Computed values

r2SCAN+rVV10 predicts that HI adsorbed on bare monoclinic HfO2(-111) (coverage 0.76 per nm², intact) (remark: not checked against measurements; at best metastable, as a reacted form is lower in r2SCAN+rVV10) has an adsorption energy, negative when adsorption is favourable of -0.56 eV.
r2SCAN+rVV10//rev-vdW-DF2 predicts that ScCp3 adsorbed on Al/Sc-terminated Al3Sc(111) precovered with 2.5 CH3CH(CH2)CH3 per nm² (2.03 nm² cell) (remark: the same calculation in rev-vdW-DF2 missed its lab check on clean surfaces) has a surface binding energy of the adsorbate, E_b (negative if bound) of -1.51 eV and a change in adsorbate binding energy from the clean surface (positive = weakened, negative = strengthened) of -0.03 eV.